Computed values

## TiMo2 in I4/mmm, Zr substituting for Ti, 1 in 9
r2SCAN+SOC results
remark: doubtful: it includes the strain energy of another functional's geometry
substitution energy E_sub: 0.4 eV

## YZn3, (001) thin film, about 10 Å thick, with Cd for the outermost Zn
HSE06 results
E_vac − EF: 3.1 eV

## K2PdF3Cl in Amm2, point defect In_Pd, 1 in 4
PET-OMat-S+D3(BJ) (machine-learned potential) results
substitution energy E_sub: -2.2 eV

## TiPdIn in P6_3/mmc, (10-10) facet, 4.0 Å film
r2SCAN results
surface energy σ: 1.6 J m-2

## AuInSn in Cm, Cd substituting for In (site 2 of 4), 1 in 12
PET-OMAD-S (machine-learned potential) results
substitution energy E_sub: 0.0 eV

## ZrSnS4 in Pmn2_1, freestanding sheet, 2 layers
HSE12s results
electron affinity χ: 6.2 eV

## CaMg26Sc18Ru9 in P4/mmm
r2SCAN+D3(BJ)-ATM results
D(E) averaged from about 0.4 eV below to about 0.4 eV above EF: 0.424 states/eV per atom

## LiNi2P2 in I4/mmm, point defect V_Ni (q = 0), 25-atom cell
r2SCAN results
average outward relaxation of the first-neighbor shell around the defect: -0.036 Å
max. displacement of host atoms: 0.071 Å

## Sr3Mg2 in P4/mmm, point defect V_Sr (q = 0) (site 4 of 4), 40-atom cell
PBEsol results
D(E) averaged from about 0.4 eV below to about 0.4 eV above EF: 1.014 states/eV per atom

## Rh2Pt7 in P-31m
PET-MAD-S 1.6 (machine-learned potential) results
Voigt–Reuss–Hill shear modulus: 59.14 GPa
aggregate Young's modulus Y (VRH): 163.0 GPa
elastic stiffness c11: 305.5 GPa
elastic stiffness c12: 186.2 GPa
elastic stiffness c13: 177.0 GPa
elastic stiffness c33: 321.4 GPa

## ordered Mg0.5Zn0.5Zr2 in P4/mmm, (1 1 0) facet, 8.9 Å film
SCAN+rVV10 results
remark: doubtful: it includes the strain energy of another functional's geometry
surface energy σ: 1.7 J m-2

## Zr2Ni2Ag in P4/mbm, (1 0 1) facet, 8.9 Å film
EV93 results
E_vac − EF: 3.0 eV

## PtSn2 in P2_1/c, (0 1 0) facet, 6.6 Å film
r2SCAN+SOC results
remark: doubtful: it includes the strain energy of another functional's geometry
surface energy σ: 0.8 J m-2

## ordered In0.75Al0.25Sb in Cm, point defect Bi_Sb (site 6 of 8), 1 in 16
HSE06 results
calculated largest Eg near the Fermi energy: 0.565 eV
calculated HOMO-LUMO energy gap ΔEHL: 0.565 eV

## ZnAlGaSeTe3 in P1
HSE06 results
calculated electronic band gap: 2.2 eV

## Hf2GaN in R-3m, point defect Ta_Hf, 1 in 14
r2SCAN results
substitution energy E_sub: 1.1 eV

## ordered Hf2NiAs0.25P0.75 in Cm
MACE-MPA-0 (machine-learned potential) results
average volume per atom: 16 Å3/atom

## ordered Cd0.25Zn0.75Te in R3m, (11-20) facet, 8.7 Å film
PET-OMat-S (machine-learned potential) results
surface energy σ: 0.2 J m-2

## Zr2PtGe2 in P4/mbm, (1 0 0) facet, 13.1 Å film
r2SCAN results
E_vac − EF: 3.5 eV

## TaWO4 in Pmn2_1, (1 0 0) facet, 8.3 Å film
r2SCAN results
mean distance to the closest neighbouring atom: 1.923 Å
z_max − z_min of the slab's atomic positions: 7.295 Å
smallest interatomic separation: 1.835 Å

## Co2NiCu2 in I4mm
EAM (force field) results
elastic stiffness c44: 99.95 GPa
νH: 0.308
speed of sound (longitudinal, polycrystalline): 5.222 km/s
polycrystalline transverse sound velocity: 2.749 km/s
ΘD (elastic): 407.4 K

## YRe4Si2 in P4_2/mnm, (0 0 1) facet, 10.3 Å film
HSE06 results
E_vac − EF: 4.6 eV

## NiAu2Sb6 in P-31m, neutral Xe interstitial, 27-atom cell
r2SCAN results
D(E) averaged from about 0.4 eV below to about 0.4 eV above EF: 0.417 states/eV per atom

## GdAu2Si2 in I4/mmm, (1 0 0) facet, 8.5 Å film
r2SCAN results
surface energy σ: 1.2 J m-2